Calculated properties

| Formula | Symmetry | Theory | Remark | Formation energy [eV per atom] |
|---|---|---|---|---|
| Ba2In2O5 | C2/m | DFT-PBEsol | - | -2.1 |
| K2LiInAs2 | Cmce | DFT-r2SCAN | - | -0.7 |
| Pd3Ag2S | P4132 | DFT-PBEsol | - | -0.2 |
| Au5Ga2Sn2 | P-1 | DFT-HSE06 | - | -0.1 |
| Ga6Al2P5Sb3 | R3m | PET-OMAD-S (machine-learned potential) | - | -0.2 |
| Co3Ru3Ge2Si | P-62m | DFT-r2SCAN | - | -0.1 |
| TiNbAu | P4/nmm | DFT (LDA) | doubtful: it includes the strain energy of another functional's geometry | -0.3 |
| Ba2ZnO3 | C2/c | MACE-MPA-0 (machine-learned potential) | - | -2.3 |
| SrEu3Mg4Bi8 | Amm2 | MACE-MPA-0 (machine-learned potential) | - | -0.6 |
| Ca2IrRhZn4 | Amm2 | optB88-vdW | doubtful: it includes the strain energy of another functional's geometry | -0.4 |
| AuAg2In | P-3m1 | DFT-PBEsol | - | 0.0 |
| Hg2Zn3S2Te3 | Imm2 | DFT-PBEsol | - | -0.4 |
| Fe2NiGa | I4/mmm | DFT-PBEsol | - | -0.2 |
| RhCo4Pt3 | C2/m | DFT-r2SCAN | - | -0.1 |
| Ti2F3I3 | Amm2 | r2SCAN+D3(BJ) | - | -2.2 |
| Sn2HgS3 | I4/mmm | SevenNet-l3i5 (machine-learned potential) | - | -0.3 |
| Co3Cu4 | I4mm | DFT-PBEsol | - | 0.1 |
| Co2NiTe6 | P-31m | MS1 | doubtful: it includes the strain energy of another functional's geometry | -0.3 |
| BaIrRhSi2 | I-4m2 | BEEF-vdW | doubtful: it includes the strain energy of another functional's geometry | -0.8 |
| InAl2P2Sb | I-4m2 | PET-OMAD-S (machine-learned potential) | - | -0.3 |
| AuSn2Sb | R-3m | r2SCAN+SOC | doubtful: it includes the strain energy of another functional's geometry | 0.0 |
| Ni2CuAl4 | R-3m | rMS-RPBEl | doubtful: it includes the strain energy of another functional's geometry | -0.5 |
| LaH2I | P-3m1 | r2SCAN+D3(BJ) | - | -1.2 |
| Fe7Co5PdNi | P4mm | DFT-HSE06 | doubtful: the cell isn't fully relaxed | -0.4 |
| Y6AsP4Bi | C2/m | DFT-PBEsol | - | -1.5 |
| Hf2Pd3Ag | P4mm | DFT-PBEsol | - | -0.7 |
| ordered TaSi0.5Ge1.5 | Amm2 | RPA@r2SCAN | - | -0.2 |
| Cs2HgF4 | I4/mmm | SevenNet-l3i5 (machine-learned potential) | - | -2.2 |
| La2Al2Ge | Cmcm | PET-OMat-S (machine-learned potential) | - | -0.7 |
| MgGaAs | C2 | DFT-HSE06 | - | -0.4 |
| YGaN2 | P3_121 | DFT-HSE06 | - | -1.1 |
| Pb2CdS3 | Cmcm | DFT-r2SCAN | - | -0.7 |